| formula | symmetry | functional | atomic volume [Å^3/atom] |
|---|---|---|---|
| trigonal SrMg2As2 (strontium magnesium arsenide) | P-3m1 | LDA | 24 |